First-principles data

According to LDA (VWN), Re6CoNi (space group P-6m2) (on the lattice of Cu6CoNi) has a DOS within ~0.2 eV of E<sub>F</sub> of 0.701 states/eV per atom. At the BEEF-vdW level, AgAu<sub>2</sub>Cu<sub>2</sub>Sn<sub>2</sub> (space group C2/m, #12) (remark: doubtful) shows a DOS within ~0.2 eV of E<sub>F</sub> of 0.318 states/eV per atom. According to rev-vdW-DF2, S<sub>2</sub>Se<sub>2</sub>Sn<sub>2</sub>Te<sub>2</sub>Ti (space group C2/m, #12) (-2% equibiaxial strain in (100)) has a DOS within ~0.2 eV of E<sub>F</sub> of 0.382 states/eV per atom, an E(ε) − E(0) of 4.263 meV/atom and a half-trace of the in-plane stress tensor (compression negative) of -1.310 GPa. According to DFT (LDA), CoGePdSi<sub>3</sub> (space group R3m, #160) has a DOS within ~0.2 eV of E<sub>F</sub> of 0.263 states/eV per atom. At the DFT-PBEsol level, Cs<sub>2</sub>CuF<sub>4</sub> (space group I4/mmm, #139) shows a DOS within ~0.2 eV of E<sub>F</sub> of 0.145 states/eV per atom, a spin polarization around the Fermi energy of -97.05 % and a maximum local spin moment of 0.712 Bohr magnetons. According to DFT-r2SCAN, Zr2NbRh2 (space group Immm) has a DOS within ~0.2 eV of E<sub>F</sub> of 0.847 states/eV per atom, an arithmetic mean of the Voigt and Reuss shear moduli of 38.70 GPa, an isotropic Young's modulus in the Voigt–Reuss–Hill (VRH) scheme of 107.8 GPa, a Poisson's ratio (Voigt–Reuss–Hill average) of 0.393, a longitudinal sound velocity v<sub>l</sub> (polycrystalline) of 5.088 km/s and a v<sub>t</sub> (polycrystal) of 2.139 km/s. According to DFT-HSE06, Zr2CoNiSi2 (space group C2/m) (+1.5% uniaxial strain along [100]) has a DOS within ~0.2 eV of E<sub>F</sub> of 0.381 states/eV per atom, an E(ε) − E(0) of 2.778 meV/atom and a tension-positive uniaxial stress of 4.050 GPa. At the DFT-HSE06 level, Al<sub>3</sub>Ni<sub>4</sub>W (space group I4/mmm, #139) (-1% uniaxial strain parallel to [001]) shows a DOS within ~0.2 eV of E<sub>F</sub> of 0.322 states/eV per atom. According to HISS, InNiPd<sub>4</sub> (space group Cmmm, #65) (6 GPa) (remark: doubtful: it relaxed to a cell whose proportions differ from the given one's by over 8%) has a DOS within ~0.2 eV of E<sub>F</sub> of 0.235 states/eV per atom, a spin polarization around the Fermi energy of 0.51 % and a maximum local spin moment of 0.977 Bohr magnetons. At the optPBE-vdW level, AuCuO<sub>2</sub> (space group R-3m, #166) shows a DOS within ~0.2 eV of E<sub>F</sub> of 0.517 states/eV per atom and a Fermi velocity averaged over the Fermi surface of 3.127 10⁵ m/s. According to r²SCAN+rVV10, Hf<sub>2</sub>Te<sub>6</sub>Ti (space group C2/m, #12) has a DOS within ~0.2 eV of E<sub>F</sub> of 0.274 states/eV per atom. At the DFT-r2SCAN level, CuGeLa (space group P-6m2, #187) (+0.75% equibiaxial strain in (0001)) shows a DOS within ~0.2 eV of E<sub>F</sub> of 0.513 states/eV per atom, a Fermi velocity averaged over the Fermi surface of 2.539 10⁵ m/s, an E(ε) − E(0) of 1.494 meV/atom and a half-trace of the in-plane stress tensor (compression negative) of 1.475 GPa. According to DFT (LDA), SiTaV (space group P4/nmm, #129) has a DOS within ~0.2 eV of E<sub>F</sub> of 0.551 states/eV per atom. At the BLYP level, RuAu5 (space group C2/m) shows a DOS within ~0.2 eV of E<sub>F</sub> of 0.573 states/eV per atom. According to rVV10, CaVMnP<sub>2</sub> (space group I-4m2, tetragonal) (remark: doubtful: it relaxed to a cell whose proportions differ from the given one's by over 8%) has a DOS within ~0.2 eV of E<sub>F</sub> of 0.615 states/eV per atom, a spin polarization around the Fermi energy of -26.97 %, an arithmetic mean of the Voigt and Reuss shear moduli of 25.38 GPa, an isotropic Young's modulus in the Voigt–Reuss–Hill (VRH) scheme of 67.69 GPa, a second-order elastic constant C<sub>11</sub> of 102.5 GPa and a second-order elastic constant C<sub>12</sub> of 67.36 GPa. At the DFT-r2SCAN level, TiCu2Al4 (space group R-3m) (on the lattice of TiPt2Al4) shows a DOS within ~0.2 eV of E<sub>F</sub> of 0.335 states/eV per atom. At the rMS-RPBEl level, Ir6Ge2Si (space group P-62m) (on the lattice of Ni6Ge2Si) shows a DOS within ~0.2 eV of E<sub>F</sub> of 0.872 states/eV per atom. At the r²SCAN+SOC level, AuLa<sub>3</sub>N<sub>3</sub> (space group P4/mmm, #123) (+1.5% uniaxial strain parallel to [100]) shows a DOS within ~0.2 eV of E<sub>F</sub> of 0.252 states/eV per atom, an E(ε) − E(0) of 2.022 meV/atom and a tension-positive uniaxial stress of 2.335 GPa. According to DFT-r2SCAN, Ge<sub>3</sub>Ni<sub>2</sub>RhSc<sub>3</sub> (space group Amm2, #38) (+4.5% shear, axes [001] and [010]) has a DOS within ~0.2 eV of E<sub>F</sub> of 0.464 states/eV per atom, an E(ε) − E(0) of 7.841 meV/atom and a τ of 3.524 GPa. At the DFT-r2SCAN level, UAsTe (space group P4/nmm) (+4.5% biaxial strain in the (001) plane) shows a DOS within ~0.2 eV of E<sub>F</sub> of 1.235 states/eV per atom, a spin polarization around the Fermi energy of 84.42 %, a maximum local spin moment of 2.453 Bohr magnetons, an E(ε) − E(0) of 38.82 meV/atom and a half-trace of the in-plane stress tensor (compression negative) of 5.065 GPa. As measured, unstrained UAsTe (UGeTe type, I4/mmm) has an ordered moment of 1.6 μB (for U). At the DFT-r2SCAN level, rock-salt indium monotelluride (+1% uniaxial strain parallel to [110]) shows a DOS within ~0.2 eV of E<sub>F</sub> of 0.481 states/eV per atom, a Fermi velocity averaged over the Fermi surface of 9.438 10⁵ m/s, an E(ε) − E(0) of 0.431 meV/atom and a tension-positive uniaxial stress of 0.399 GPa. According to DFT-HSE06, GaNbZn (space group P6<sub>3</sub>/mmc, #194) has a DOS within ~0.2 eV of E<sub>F</sub> of 0.593 states/eV per atom. At the DFT-r2SCAN level, AuGa<sub>2</sub>Pd (space group P4/mmm, #123) shows a DOS within ~0.2 eV of E<sub>F</sub> of 0.262 states/eV per atom. According to r²SCAN+SOC, Br<sub>6</sub>Tl<sub>2</sub>W (space group Fm-3m, #225) has a DOS within ~0.2 eV of E<sub>F</sub> of 0.974 states/eV per atom. At the r²SCAN+rVV10 level, Pt2NiIrAl6 (space group P3m1) shows a DOS within ~0.2 eV of E<sub>F</sub> of 0.272 states/eV per atom. According to DFT-PBEsol, BaMgPb (space group P4/nmm, #129) has a DOS within ~0.2 eV of E<sub>F</sub> of 0.236 states/eV per atom, an arithmetic mean of the Voigt and Reuss shear moduli of 19.77 GPa, an isotropic Young's modulus in the Voigt–Reuss–Hill (VRH) scheme of 48.92 GPa, a second-order elastic constant C<sub>11</sub> of 62.68 GPa, a second-order elastic constant C<sub>12</sub> of 13.13 GPa and a second-order elastic constant C<sub>13</sub> of 19.99 GPa. At the DFT-PBEsol level, V<sub>3</sub>GaC (space group No. 221) (fixed Ti<sub>3</sub>GaC cell) shows a DOS within ~0.2 eV of E<sub>F</sub> of 1.134 states/eV per atom, a spin polarization around the Fermi energy of 11.57 %, an arithmetic mean of the Voigt and Reuss shear moduli of 43.30 GPa, an isotropic Young's modulus in the Voigt–Reuss–Hill (VRH) scheme of 114.8 GPa, a second-order elastic constant C<sub>11</sub> of 184.6 GPa and a second-order elastic constant C<sub>12</sub> of 72.71 GPa. At the DFT-HSE06 level, ordered NiIr<sub>2</sub>Ga<sub>0.5</sub>Al<sub>0.5</sub> (space group P4/mmm, #123) shows a DOS within ~0.2 eV of E<sub>F</sub> of 0.183 states/eV per atom, a spin polarization around the Fermi energy of 9.52 % and a maximum local spin moment of 1.408 Bohr magnetons. According to MS-PBEl, InNi<sub>2</sub>Pt (space group I-4m2, #119) has a DOS within ~0.2 eV of E<sub>F</sub> of 1.312 states/eV per atom and a Fermi velocity averaged over the Fermi surface of 2.318 10⁵ m/s. At the DFT-PBEsol level, FePt<sub>4</sub>Zn (space group P4/mmm, #123) shows a DOS within ~0.2 eV of E<sub>F</sub> of 0.609 states/eV per atom, a spin polarization around the Fermi energy of -16.29 %, an arithmetic mean of the Voigt and Reuss shear moduli of 87.62 GPa, an isotropic Young's modulus in the Voigt–Reuss–Hill (VRH) scheme of 234.3 GPa, a second-order elastic constant C<sub>11</sub> of 412.8 GPa and a second-order elastic constant C<sub>12</sub> of 126.6 GPa. According to HSE12s, CuP<sub>2</sub>U (space group I4/mmm, #139) has a DOS within ~0.2 eV of E<sub>F</sub> of 0.231 states/eV per atom, a spin polarization around the Fermi energy of 35.51 % and a maximum local spin moment of 1.828 Bohr magnetons. At the DFT-HSE06 level, MnNiY (space group Pmma, #51) shows a DOS within ~0.2 eV of E<sub>F</sub> of 0.574 states/eV per atom.